rock-salt scandium monosulfide (110) surface, 9.1 Å film | DFT (LDA) | density of states within about 0.2 eV of the Fermi level 0.763 states/eV per atom